Relaxed structures from a DFT study of Ga on Si's site near the interface of SiO2 on the polar faces of GaN

They can include metastable forms and reference structures, such as a clean host or a free molecule. Learned potentials proposed many of the starting structures, and made any amorphous part.

A periodic cell (Ga80H6N75O73Si32, charge -1), relaxed in r2SCAN:
266
Lattice="11.4786 0 0 -0.4415 11.4701 0 0.483 -0.349 25.1699" pbc="T T T"
N 2.292 8.84 0.431
N 8.448 7.194 0.506
N 4.578 11.11 0.594
N 9.371 4.176 0.692
N 6.239 4.874 0.738
N 3.213 5.726 0.709
N 0.108 6.473 0.709
N 5.398 8.005 0.681
N 1.88 0.463 0.833
N 1 3.463 0.839
N 10.698 9.557 0.815
N 7.707 10.348 0.835
N 10.303 1.181 0.895
N 7.186 1.92 0.886
N 4.101 2.715 0.953
Ga 4.061 9.344 1.217
Ga 8.004 5.424 1.27
Ga 1.871 7.054 1.266
Ga 10.245 7.728 1.252
Ga 7.187 8.542 1.324
Ga 1.018 10.089 1.309
Ga 6.744 0.109 1.381
Ga 3.706 0.879 1.351
Ga 8.966 2.424 1.433
Ga 2.754 3.988 1.432
Ga 11.113 4.732 1.361
Ga 4.987 6.195 1.371
Ga 0.553 1.698 1.496
Ga 5.869 3.179 1.52
Ga 9.442 10.882 1.487
N 1.892 7.034 3.242
N 10.244 7.765 3.234
N 4.084 9.31 3.209
N 6.742 0.114 3.336
N 3.67 0.883 3.323
N 11.141 4.713 3.312
N 8.051 5.485 3.25
N 4.978 6.245 3.307
N 7.182 8.527 3.27
N 1.014 10.063 3.267
N 0.575 1.67 3.412
N 8.942 2.429 3.379
N 5.859 3.182 3.429
N 2.761 3.967 3.359
N 9.409 10.837 3.405
Ga 0.113 6.511 3.905
Ga 8.5 7.251 3.934
Ga 5.405 8.04 3.92
Ga 2.341 8.805 3.923
Ga 10.734 9.531 3.939
Ga 1.905 0.368 3.966
Ga 10.279 1.162 4.022
Ga 7.181 1.894 4.012
Ga 4.077 2.671 4.006
Ga 0.997 3.466 4
Ga 9.37 4.23 3.964
Ga 6.308 4.986 3.985
Ga 3.21 5.756 3.954
Ga 7.626 10.308 3.968
Ga 4.535 11.072 3.961
N 1.894 0.367 5.912
N 7.168 1.907 5.941
N 4.077 2.68 5.946
N 1.004 3.452 5.926
N 9.373 4.232 5.907
N 6.304 4.987 5.924
N 3.228 5.739 5.896
N 0.126 6.505 5.87
N 8.503 7.263 5.888
N 5.423 8.036 5.883
N 2.349 8.808 5.875
N 10.742 9.542 5.883
N 7.63 10.313 5.915
N 4.539 11.079 5.916
N 10.279 1.153 5.959
Ga 8.934 2.443 6.544
Ga 11.149 4.713 6.539
Ga 1.908 7.02 6.506
Ga 10.269 7.776 6.533
Ga 9.412 10.806 6.54
Ga 6.75 0.119 6.57
Ga 3.65 0.886 6.572
Ga 0.591 1.661 6.562
Ga 5.85 3.204 6.576
Ga 2.758 3.969 6.586
Ga 8.055 5.495 6.594
Ga 4.984 6.258 6.576
Ga 7.186 8.535 6.564
Ga 4.108 9.298 6.568
Ga 1.013 10.059 6.563
N 1.938 7.018 8.427
N 6.762 0.128 8.515
N 3.643 0.892 8.513
N 0.602 1.656 8.501
N 8.92 2.448 8.464
N 5.842 3.219 8.514
N 2.74 3.97 8.528
N 11.15 4.689 8.476
N 8.044 5.496 8.546
N 4.997 6.259 8.528
N 10.268 7.776 8.478
N 7.203 8.544 8.518
N 4.126 9.296 8.527
N 1.016 10.054 8.52
N 9.438 10.794 8.481
Ga 10.268 1.161 9.008
Ga 0.166 6.497 8.999
Ga 7.16 1.94 9.148
Ga 9.378 4.212 9.148
Ga 2.34 8.772 9.143
Ga 4.541 11.113 9.133
Ga 1.89 0.364 9.202
Ga 4.076 2.696 9.166
Ga 0.988 3.433 9.209
Ga 3.227 5.745 9.186
Ga 8.516 7.271 9.197
Ga 5.465 8.018 9.2
Ga 10.75 9.522 9.201
Ga 7.673 10.331 9.158
Ga 6.278 4.977 9.255
N 10.231 1.176 10.876
N 0.235 6.497 10.857
N 7.133 1.954 11.076
N 4.053 2.697 11.062
N 9.367 4.212 11.091
N 3.249 5.733 11.099
N 2.381 8.771 11.091
N 7.739 10.365 11.095
N 4.529 11.125 11.088
N 1.862 0.343 11.172
N 0.924 3.404 11.231
N 6.254 4.985 11.233
N 8.523 7.272 11.16
N 5.503 8.051 11.203
N 10.787 9.464 11.233
Ga 4.138 9.327 11.485
Ga 8.923 2.405 11.649
Ga 11.126 4.828 11.627
Ga 6.784 0.158 11.679
Ga 0.439 1.538 11.702
Ga 10.361 7.58 11.666
Ga 9.539 10.897 11.656
Ga 3.633 0.946 11.778
Ga 5.79 3.168 11.849
Ga 2.764 3.954 11.84
Ga 8.034 5.469 11.804
Ga 1.91 6.964 11.777
Ga 4.936 6.27 11.935
Ga 7.286 8.62 11.875
Ga 1.09 10.016 11.905
O 10.634 6.088 13.052
O 10.988 0.321 13.155
H 1.665 6.883 13.276
O 6.677 -0.158 13.427
O 8.997 2.023 13.411
H 2.746 4.014 13.359
O 3.605 1.184 13.553
O 5.6 2.958 13.638
O 8.18 5.469 13.612
O 4.778 6.575 13.734
O 7.487 8.972 13.659
O 1.452 9.802 13.662
Si 9.869 0.955 14.225
Si 9.628 5.648 14.272
Si 7.131 10.385 14.39
Si 4.589 2.044 14.512
O 8.547 11.159 14.747
O 10.18 4.291 14.924
O 2.866 7.954 14.956
Si 2.342 9.474 14.952
O 3.693 10.349 14.987
Si 3.898 6.728 15.074
O 2.934 5.453 15.312
O 9.768 6.885 15.337
O 10.645 1.709 15.421
O 1.085 3.506 15.425
O 3.661 2.942 15.49
O 5.366 1.098 15.593
O 6.218 10.244 15.73
Si 11.026 3.243 15.826
Si 2.554 4.005 15.886
Si 4.8 11.007 15.959
O 7.584 5.946 16.239
O 1.525 9.722 16.323
O 7.858 3.162 16.531
O 4.785 6.974 16.458
Si 8.695 7.128 16.503
O 8.308 8.7 16.618
O 10.527 10.092 16.927
Si 7.206 4.531 16.973
O 5.633 4.64 17.27
O 10.68 3.401 17.399
O 2.454 4.141 17.482
Si 0.508 9.701 17.543
Si 9.047 9.832 17.533
O 4.321 10.797 17.499
Si 5.195 6.142 17.783
O 8.11 11.125 17.809
Ga 9.039 2.951 17.948
O 9.174 6.798 18.024
O 0.499 8.232 18.274
O 7.956 4.642 18.546
O 0.946 10.835 18.631
O 6.484 6.746 18.656
O 3.963 5.925 18.797
Si 2.691 4.904 18.857
Si 4.863 -0.175 19.028
Si 8.012 6.238 19.011
O 9.394 9.298 19.034
Si 7.981 0.357 19.194
O 8.558 1.851 19.237
O 1.414 5.838 19.207
O 6.387 0.274 19.29
O 3.948 1.156 19.251
Si 0.927 7.336 19.564
O 2.957 3.706 19.903
O 3.97 10.046 19.997
Si 1.191 -0.076 20.142
O 1.635 1.473 20.325
Si 3.133 2.141 20.257
O 2.155 8.108 20.275
Si 9.434 10.123 20.43
O 8.5 6.573 20.504
O 8.098 11.009 20.493
O 11.148 7.105 20.587
O 10.688 11.14 20.568
Si 2.826 9.411 20.961
O 1.69 10.551 21.148
Si 9.723 7.333 21.294
O 9.479 8.918 21.492
O 3.989 2.216 21.629
O 5.328 0.024 22.324
O 3.236 8.925 22.468
Si 4.823 1.473 22.779
O 9.64 6.719 22.815
O 5.725 8.946 23.4
O 4.915 4.458 23.497
O 11.055 4.575 23.529
O 1.115 7.63 23.497
O 6.042 2.221 23.557
O 9.769 2.214 23.607
O 8.356 4.398 23.623
O 2.321 5.024 23.552
O 6.961 6.546 23.649
O 1.102 1.168 23.711
O 7.772 -0.264 23.796
O 4.266 6.896 23.791
O 8.314 8.616 23.825
Si 2.282 8.685 23.778
O 9.894 10.636 23.808
Ga 5.583 10.688 23.77
O 3.673 1.043 23.914
Ga 0.757 5.881 23.923
Si 8.516 7.029 23.94
O 1.629 10.182 23.883
Si 9.784 3.753 24.04
Ga 6.597 3.986 23.962
Ga 10.84 0.876 24.094
Si 3.77 5.367 24.084
Si 5.724 7.546 24.082
Si 2.3 0.269 24.241
Si 8.43 10.152 24.235
H 7.64 1.537 25.03
H 1.492 3.061 24.985
H 11.126 9.327 24.968
H 4.661 2.386 25.107

A periodic cell (Ga80H6N75O73Si32, net moment 1 μB), relaxed in HSE06:
266
Lattice="11.4786 0 0 -0.4415 11.4701 0 0.483 -0.349 25.1699" pbc="T T T"
N 2.305 8.859 0.449
N 8.459 7.217 0.515
N 4.593 11.128 0.617
N 9.383 4.197 0.716
N 3.222 5.745 0.73
N 0.119 6.493 0.731
N 5.41 8.023 0.703
N 6.247 4.893 0.753
N 10.714 9.577 0.834
N 1.896 0.478 0.854
N 10.314 1.202 0.917
N 7.199 1.938 0.908
N 1.011 3.483 0.86
N 7.721 10.358 0.858
N 4.112 2.734 0.973
Ga 4.074 9.362 1.222
Ga 8.012 5.446 1.264
Ga 1.88 7.076 1.27
Ga 10.255 7.749 1.256
Ga 7.199 8.555 1.329
Ga 1.033 10.105 1.316
Ga 6.76 0.125 1.385
Ga 3.722 0.897 1.359
Ga 8.979 2.446 1.441
Ga 2.765 4.007 1.442
Ga 11.124 4.753 1.369
Ga 4.998 6.213 1.376
Ga 0.565 1.716 1.5
Ga 5.881 3.199 1.526
Ga 9.456 10.902 1.493
N 10.254 7.79 3.249
N 4.094 9.332 3.226
N 6.756 0.135 3.349
N 3.682 0.906 3.339
N 11.15 4.739 3.328
N 8.062 5.51 3.259
N 4.988 6.27 3.319
N 1.901 7.062 3.256
N 7.193 8.548 3.284
N 1.026 10.085 3.283
N 0.587 1.693 3.423
N 8.956 2.453 3.395
N 5.871 3.205 3.442
N 2.769 3.993 3.376
N 9.422 10.86 3.42
Ga 3.218 5.786 3.948
Ga 0.123 6.538 3.903
Ga 8.511 7.274 3.935
Ga 5.417 8.063 3.92
Ga 2.351 8.831 3.929
Ga 10.746 9.555 3.943
Ga 1.914 0.392 3.962
Ga 10.292 1.184 4.021
Ga 7.195 1.915 4.006
Ga 4.087 2.695 4.001
Ga 1.002 3.489 3.997
Ga 9.378 4.256 3.962
Ga 6.32 5.012 3.976
Ga 7.64 10.328 3.965
Ga 4.548 11.094 3.957
N 1.901 0.396 5.918
N 7.183 1.93 5.944
N 1.003 3.478 5.93
N 9.38 4.259 5.915
N 6.313 5.016 5.926
N 3.234 5.778 5.898
N 0.135 6.536 5.881
N 8.514 7.289 5.901
N 5.433 8.063 5.896
N 2.356 8.842 5.896
N 10.755 9.57 5.899
N 7.644 10.336 5.922
N 4.553 11.104 5.923
N 10.294 1.178 5.971
N 4.084 2.709 5.954
Ga 3.658 0.907 6.546
Ga 8.948 2.467 6.533
Ga 5.868 3.23 6.547
Ga 2.756 4.008 6.55
Ga 11.155 4.746 6.53
Ga 1.912 7.053 6.502
Ga 10.279 7.804 6.531
Ga 9.422 10.833 6.537
Ga 6.766 0.142 6.556
Ga 0.602 1.687 6.56
Ga 8.062 5.521 6.587
Ga 4.992 6.284 6.562
Ga 7.198 8.56 6.559
Ga 4.121 9.325 6.562
Ga 1.021 10.097 6.566
N 1.938 7.063 8.438
N 6.78 0.151 8.512
N 3.652 0.915 8.499
N 0.62 1.685 8.52
N 8.934 2.47 8.463
N 5.858 3.241 8.496
N 2.726 4.024 8.494
N 11.153 4.731 8.479
N 5.001 6.282 8.531
N 10.278 7.809 8.489
N 7.213 8.569 8.524
N 4.14 9.329 8.542
N 1.024 10.109 8.548
N 9.446 10.824 8.488
N 8.046 5.518 8.553
Ga 10.281 1.187 9.004
Ga 4.063 2.742 9.045
Ga 0.168 6.533 8.999
Ga 7.177 1.958 9.12
Ga 9.386 4.233 9.131
Ga 2.346 8.821 9.123
Ga 4.563 11.152 9.105
Ga 1.917 0.414 9.217
Ga 0.985 3.474 9.187
Ga 6.28 4.994 9.229
Ga 3.226 5.783 9.158
Ga 8.526 7.294 9.185
Ga 5.478 8.039 9.181
Ga 10.755 9.557 9.197
Ga 7.686 10.355 9.155
N 10.25 1.204 10.878
N 4.004 2.777 10.928
N 0.235 6.538 10.877
N 7.137 1.967 11.068
N 9.375 4.222 11.075
N 3.24 5.781 11.098
N 2.393 8.846 11.09
N 7.757 10.383 11.102
N 4.556 11.175 11.082
N 0.909 3.45 11.217
N 8.527 7.28 11.155
N 5.502 8.068 11.201
N 10.8 9.502 11.239
N 1.944 0.429 11.283
N 6.23 4.969 11.251
Ga 4.164 9.372 11.437
Ga 11.114 4.861 11.631
Ga 6.819 0.174 11.703
Ga 3.769 1.066 11.714
Ga 0.44 1.591 11.709
Ga 8.935 2.426 11.655
Ga 5.734 3.126 11.71
Ga 1.91 7.033 11.726
Ga 10.351 7.615 11.681
Ga 9.548 10.932 11.664
Ga 2.732 4 11.774
Ga 8.037 5.468 11.769
Ga 4.937 6.294 11.914
Ga 7.295 8.63 11.861
Ga 1.091 10.068 11.893
O 10.646 6.116 13.07
O 10.979 0.35 13.158
O 4.897 2.007 13.169
H 2.809 3.923 13.298
O 8.9 1.927 13.39
O 6.187 11.202 13.416
O 8.207 5.348 13.553
O 4.759 6.519 13.747
O 7.455 8.893 13.655
O 1.434 9.774 13.672
H 2.207 7.472 14.078
Si 9.824 0.921 14.236
Si 9.63 5.567 14.255
Si 7.113 10.305 14.378
O 8.525 11.084 14.688
Si 4.976 2.36 14.784
O 10.217 4.188 14.801
O 2.773 7.845 14.814
O 5.999 3.623 14.852
Si 2.285 9.525 14.979
O 3.649 10.357 14.983
Si 3.948 6.541 15.114
O 2.889 5.338 15.232
O 3.512 2.772 15.324
O 10.566 1.66 15.444
O 9.65 6.723 15.379
O 1.012 3.409 15.497
O 5.415 1.08 15.655
O 6.173 10.172 15.704
Si 10.916 3.195 15.892
Si 2.486 3.888 15.875
O 7.293 5.865 16.003
Si 4.802 10.976 15.985
Si 6.771 4.295 16.151
O 1.517 9.571 16.354
O 4.687 6.856 16.513
Si 8.493 6.867 16.498
O 7.89 3.297 16.614
O 8.211 8.455 16.706
O 10.479 9.828 16.857
O 5.55 4.49 17.223
O 10.541 3.442 17.412
O 2.541 4.065 17.45
Si 9.015 9.594 17.546
O 4.265 10.742 17.481
Si 0.438 9.553 17.56
Si 5.221 5.954 17.832
O 8.068 10.873 17.763
O 9.016 6.366 17.933
Ga 8.868 3.208 18.172
O 0.525 8.103 18.286
O 0.857 10.751 18.57
O 6.496 6.507 18.673
O 3.972 5.804 18.834
Si 2.695 4.804 18.861
Si 4.87 -0.258 19.033
O 9.479 9.17 19.049
Si 8.002 0.23 19.101
O 8.617 1.671 19.057
O 6.399 0.149 19.218
O 1.407 5.722 19.182
Si 8 5.967 19.15
O 3.98 1.083 19.257
O 8.116 4.403 19.342
Si 0.938 7.212 19.586
O 2.918 3.594 19.883
O 3.946 9.969 19.983
Si 1.157 -0.162 20.096
O 1.667 1.355 20.312
Si 3.144 2.049 20.26
O 2.197 7.962 20.267
Si 9.453 10.068 20.408
O 8.081 10.885 20.424
O 8.47 6.775 20.477
O 10.652 11.148 20.517
O 11.166 7.02 20.612
Si 2.805 9.304 20.934
O 1.614 10.387 21.066
Si 9.737 7.345 21.293
O 9.614 8.939 21.533
O 3.987 2.182 21.629
O 5.337 0.035 22.352
O 3.222 8.885 22.454
Si 4.835 1.485 22.794
O 9.634 6.724 22.817
O 5.713 8.962 23.433
O 4.922 4.482 23.518
O 1.111 7.657 23.546
O 6.042 2.247 23.568
O 9.779 2.235 23.644
O 11.067 4.592 23.564
O 2.332 5.052 23.576
O 8.368 4.424 23.666
O 6.965 6.563 23.672
O 7.788 -0.249 23.836
O 1.117 1.18 23.75
O 4.274 6.916 23.825
O 8.311 8.633 23.834
Si 2.295 8.696 23.786
Ga 5.604 10.705 23.784
O 3.691 1.071 23.942
Ga 0.765 5.902 23.935
Si 8.522 7.045 23.94
O 1.686 10.208 23.884
O 9.909 10.65 23.861
Ga 6.606 4.007 23.957
Ga 10.852 0.893 24.106
Si 9.795 3.774 24.06
Si 3.78 5.389 24.102
Si 5.734 7.561 24.103
Si 2.325 0.289 24.263
Si 8.444 10.162 24.258
H 1.503 3.082 25.008
H 11.138 9.348 24.989
H 7.656 1.556 25.053
H 4.67 2.4 25.128

A periodic cell (Ga80H6N75O73Si32, charge -1), relaxed in HSE06:
266
Lattice="11.4786 0 0 -0.4415 11.4701 0 0.483 -0.349 25.1699" pbc="T T T"
N 2.297 8.856 0.445
N 8.451 7.213 0.513
N 4.585 11.123 0.616
N 9.374 4.191 0.715
N 6.239 4.887 0.75
N 3.214 5.741 0.726
N 0.11 6.488 0.726
N 5.404 8.017 0.7
N 10.704 9.571 0.834
N 1.887 0.471 0.854
N 10.306 1.196 0.917
N 7.19 1.932 0.907
N 1.002 3.477 0.858
N 7.712 10.353 0.856
N 4.103 2.728 0.971
Ga 4.066 9.356 1.221
Ga 8.004 5.441 1.264
Ga 1.872 7.071 1.268
Ga 10.246 7.743 1.258
Ga 7.192 8.549 1.329
Ga 1.024 10.099 1.317
Ga 6.751 0.118 1.388
Ga 3.713 0.891 1.361
Ga 8.97 2.439 1.442
Ga 2.757 4.002 1.44
Ga 11.115 4.748 1.367
Ga 4.99 6.207 1.375
Ga 0.556 1.71 1.502
Ga 5.871 3.193 1.526
Ga 9.447 10.896 1.494
N 10.244 7.782 3.247
N 4.084 9.324 3.222
N 6.745 0.126 3.348
N 3.672 0.897 3.338
N 11.14 4.731 3.324
N 8.052 5.503 3.256
N 4.979 6.262 3.315
N 1.891 7.054 3.251
N 7.183 8.541 3.282
N 1.016 10.078 3.28
N 0.577 1.684 3.422
N 8.945 2.444 3.393
N 5.861 3.197 3.44
N 2.76 3.984 3.372
N 9.411 10.852 3.418
Ga 3.208 5.778 3.949
Ga 0.113 6.53 3.905
Ga 8.5 7.266 3.938
Ga 5.406 8.056 3.923
Ga 2.341 8.823 3.931
Ga 10.736 9.547 3.946
Ga 1.905 0.383 3.967
Ga 10.282 1.176 4.025
Ga 7.184 1.906 4.01
Ga 4.077 2.687 4.004
Ga 0.993 3.481 3.998
Ga 9.368 4.248 3.963
Ga 6.309 5.004 3.979
Ga 7.63 10.32 3.97
Ga 4.538 11.085 3.961
N 1.89 0.384 5.918
N 7.17 1.919 5.943
N 0.993 3.466 5.927
N 9.367 4.249 5.912
N 6.301 5.007 5.924
N 3.224 5.767 5.893
N 0.122 6.526 5.875
N 8.502 7.28 5.898
N 5.42 8.054 5.892
N 2.345 8.833 5.891
N 10.745 9.56 5.897
N 7.632 10.326 5.922
N 4.541 11.093 5.922
N 10.283 1.167 5.969
N 4.072 2.697 5.951
Ga 8.936 2.457 6.537
Ga 11.144 4.735 6.532
Ga 1.901 7.043 6.503
Ga 10.267 7.795 6.536
Ga 9.412 10.822 6.544
Ga 6.752 0.131 6.565
Ga 3.647 0.896 6.555
Ga 0.593 1.677 6.568
Ga 5.854 3.221 6.553
Ga 2.745 3.998 6.557
Ga 8.05 5.512 6.591
Ga 4.981 6.275 6.569
Ga 7.184 8.55 6.566
Ga 4.107 9.314 6.571
Ga 1.011 10.085 6.577
N 1.925 7.049 8.428
N 6.763 0.138 8.515
N 3.641 0.901 8.501
N 0.609 1.671 8.52
N 8.921 2.457 8.461
N 5.844 3.23 8.495
N 2.715 4.011 8.493
N 11.139 4.715 8.471
N 8.032 5.508 8.55
N 4.989 6.273 8.528
N 10.262 7.799 8.484
N 7.197 8.558 8.524
N 4.125 9.316 8.54
N 1.014 10.094 8.55
N 9.436 10.811 8.489
Ga 10.27 1.174 9.01
Ga 0.156 6.52 9.001
Ga 7.163 1.948 9.125
Ga 4.05 2.729 9.058
Ga 9.373 4.223 9.134
Ga 2.332 8.798 9.142
Ga 4.545 11.134 9.122
Ga 1.907 0.398 9.235
Ga 0.973 3.462 9.195
Ga 6.264 4.985 9.239
Ga 3.213 5.775 9.17
Ga 8.511 7.285 9.193
Ga 5.461 8.029 9.199
Ga 10.747 9.543 9.211
Ga 7.674 10.342 9.161
N 10.238 1.19 10.879
N 3.991 2.76 10.935
N 0.221 6.524 10.86
N 7.124 1.958 11.065
N 9.358 4.211 11.07
N 3.227 5.771 11.086
N 2.376 8.806 11.087
N 7.745 10.372 11.101
N 4.536 11.154 11.095
N 0.894 3.436 11.215
N 6.219 4.957 11.244
N 8.507 7.274 11.155
N 5.486 8.059 11.207
N 10.791 9.488 11.242
N 1.933 0.412 11.283
Ga 4.132 9.346 11.47
Ga 11.101 4.856 11.623
Ga 6.804 0.163 11.696
Ga 3.757 1.054 11.741
Ga 0.431 1.573 11.715
Ga 8.923 2.416 11.655
Ga 5.721 3.119 11.724
Ga 10.343 7.595 11.679
Ga 9.539 10.915 11.672
Ga 2.722 4.002 11.778
Ga 8.019 5.459 11.774
Ga 1.893 7.002 11.773
Ga 4.915 6.273 11.946
Ga 7.274 8.622 11.873
Ga 1.095 10.038 11.924
O 10.599 6.107 13.043
O 10.96 0.335 13.158
O 4.897 2.024 13.18
H 2.782 3.933 13.301
H 1.668 6.926 13.283
O 8.907 1.939 13.394
O 6.195 11.255 13.419
O 8.184 5.346 13.556
O 7.437 8.93 13.658
O 1.478 9.774 13.664
O 4.796 6.432 13.753
Si 9.822 0.927 14.244
Si 9.611 5.57 14.251
Si 7.089 10.338 14.39
O 8.508 11.107 14.717
Si 4.986 2.405 14.796
O 6.04 3.64 14.842
O 10.206 4.197 14.802
O 3.11 8.042 14.911
Si 2.375 9.476 14.958
O 3.559 10.595 14.975
Si 3.933 6.662 15.102
O 3.529 2.861 15.305
O 2.862 5.441 15.266
O 10.6 1.675 15.423
O 9.655 6.736 15.365
O 1.027 3.462 15.472
O 5.448 1.161 15.702
O 6.121 10.211 15.691
Si 10.945 3.213 15.876
Si 2.497 3.979 15.854
O 7.345 5.831 16.027
Si 4.76 11.05 15.973
Si 6.808 4.267 16.159
O 1.511 9.561 16.306
O 4.778 6.783 16.507
Si 8.516 6.863 16.504
O 7.933 3.26 16.599
O 8.213 8.449 16.706
O 10.481 9.83 16.872
O 5.619 4.428 17.269
O 10.578 3.436 17.404
O 2.544 4.068 17.444
Si 0.472 9.553 17.517
Si 9.02 9.583 17.548
O 4.267 10.777 17.485
Si 5.263 5.915 17.817
O 8.071 10.861 17.771
O 9.057 6.38 17.941
Ga 8.905 3.188 18.156
O 0.535 8.118 18.291
O 0.885 10.749 18.546
O 6.533 6.472 18.685
Si 2.718 4.809 18.847
O 4.015 5.777 18.836
Si 4.882 -0.245 19.031
Si 8.014 0.225 19.104
O 8.645 1.66 19.061
Si 8.038 5.952 19.146
O 9.461 9.144 19.055
O 6.412 0.157 19.236
O 1.436 5.735 19.181
O 3.997 1.094 19.277
O 8.186 4.39 19.34
Si 0.958 7.223 19.576
O 2.914 3.599 19.883
O 3.964 9.98 19.988
Si 1.169 -0.168 20.065
O 1.663 1.354 20.296
Si 3.136 2.057 20.256
O 2.214 7.968 20.272
Si 9.46 10.055 20.401
O 8.094 10.882 20.433
O 8.497 6.752 20.488
O 10.665 11.13 20.492
O 11.194 7.022 20.62
Si 2.817 9.315 20.927
O 1.626 10.398 21.056
Si 9.759 7.341 21.29
O 9.627 8.934 21.537
O 3.961 2.185 21.644
O 5.331 0.036 22.352
O 3.221 8.9 22.459
Si 4.821 1.482 22.792
O 9.649 6.726 22.826
O 5.714 8.96 23.435
O 4.917 4.482 23.515
O 1.108 7.653 23.542
O 6.029 2.244 23.57
O 9.769 2.229 23.643
O 11.065 4.58 23.566
O 2.325 5.051 23.575
O 8.361 4.417 23.663
O 6.966 6.562 23.669
O 7.781 -0.251 23.837
O 1.111 1.182 23.755
O 4.272 6.914 23.821
O 8.308 8.631 23.832
Si 2.286 8.698 23.78
Ga 5.596 10.703 23.782
O 3.685 1.057 23.946
Ga 0.756 5.899 23.928
Si 8.524 7.044 23.934
O 1.662 10.204 23.885
O 9.902 10.648 23.862
Ga 6.599 4.002 23.955
Ga 10.845 0.89 24.106
Si 9.787 3.768 24.059
Si 3.774 5.387 24.099
Si 5.733 7.557 24.1
Si 2.314 0.284 24.264
Si 8.436 10.159 24.256
H 1.493 3.073 25.006
H 11.13 9.342 24.989
H 7.648 1.548 25.053
H 4.662 2.392 25.126
